DFT results

LaAuSe2 (No. 57) by r²SCAN+rVV10 => Vzz at the Au nucleus 40.0 ×10²¹ V/m², EFG asymmetry parameter η at the Au site 0.46
SrAuIn (No. 62) by r2SCAN => Vzz at the Au nucleus 23.6 ×10²¹ V/m², EFG asymmetry parameter η at the Au site 0.04
La8Au2Ga (No. 12) by r2SCAN => Vzz at the Au nucleus 18.1 ×10²¹ V/m², EFG asymmetry parameter η at the Au site 0.58, unsigned quadrupole coupling constant (QCC) of Au 240 MHz, highest zero-field quadrupole resonance frequency of the Au nuclei 127 MHz
Th2IrBr2 (R-3m) by r²SCAN+rVV10 => Vzz at the Th nucleus -11.2 ×10²¹ V/m², unsigned quadrupole coupling constant (QCC) of Th 843 MHz, highest zero-field quadrupole resonance frequency of the Th nuclei 253 MHz, Vzz at the Ir nucleus -19.0 ×10²¹ V/m², EFG asymmetry parameter η at the Ir site 0.00
Mg6AuSn (No. 123) by r2SCAN => Vzz at the Au nucleus -5.81 ×10²¹ V/m², EFG asymmetry parameter η at the Au site 0.00, unsigned quadrupole coupling constant (QCC) of Au 76.8 MHz, highest zero-field quadrupole resonance frequency of the Au nuclei 38.4 MHz
KAuZrS3 (No. 11) by r2SCAN => Vzz at the Au nucleus 24.0 ×10²¹ V/m², EFG asymmetry parameter η at the Au site 0.12
La8Rh3Pt2 (No. 12) by r2SCAN => Vzz at the Pt nucleus 8.76 ×10²¹ V/m², EFG asymmetry parameter η at the Pt site 0.70
LaPtGa (No. 194) by r2SCAN => Vzz at the Pt nucleus 39.3 ×10²¹ V/m², EFG asymmetry parameter η at the Pt site 0.00
Ba2IrZn (No. 38) by r2SCAN => Vzz at the Ir nucleus 16.9 ×10²¹ V/m², EFG asymmetry parameter η at the Ir site 0.70, unsigned quadrupole coupling constant (QCC) of Ir 334 MHz, highest zero-field quadrupole resonance frequency of the Ir nuclei 180 MHz
IrPdAs (No. 129) by r2SCAN => Vzz at the Ir nucleus 6.99 ×10²¹ V/m², EFG asymmetry parameter η at the Ir site 0.00, unsigned quadrupole coupling constant (QCC) of Ir 138 MHz, highest zero-field quadrupole resonance frequency of the Ir nuclei 68.9 MHz
Zr4IrCu3 (R-3m) by r2SCAN => Vzz at the Ir nucleus 2.29 ×10²¹ V/m², EFG asymmetry parameter η at the Ir site 0.00, unsigned quadrupole coupling constant (QCC) of Ir 45.2 MHz, highest zero-field quadrupole resonance frequency of the Ir nuclei 22.6 MHz
Sc3PdPt2Ga3 (P-62m) by r2SCAN => Vzz at the Pt nucleus 44.8 ×10²¹ V/m², EFG asymmetry parameter η at the Pt site 0.00
Zr4AuGeC2 (P-6m2) by r2SCAN => Vzz at the Au nucleus -29.7 ×10²¹ V/m², EFG asymmetry parameter η at the Au site 0.00, unsigned quadrupole coupling constant (QCC) of Au 393 MHz, highest zero-field quadrupole resonance frequency of the Au nuclei 196 MHz
TaRhPt (No. 44) by r2SCAN => Vzz at the Ta nucleus 5.50 ×10²¹ V/m², unsigned quadrupole coupling constant (QCC) of Ta 422 MHz, highest zero-field quadrupole resonance frequency of the Ta nuclei 86.0 MHz
CaY2IrO6 (P21/c) by r2SCAN => Vzz at the Ir nucleus -33.1 ×10²¹ V/m², EFG asymmetry parameter η at the Ir site 0.30, unsigned quadrupole coupling constant (QCC) of Ir 652 MHz, highest zero-field quadrupole resonance frequency of the Ir nuclei 331 MHz
IrPdP (No. 129) by r2SCAN => Vzz at the Ir nucleus 6.03 ×10²¹ V/m², EFG asymmetry parameter η at the Ir site 0.00, unsigned quadrupole coupling constant (QCC) of Ir 119 MHz, highest zero-field quadrupole resonance frequency of the Ir nuclei 59.5 MHz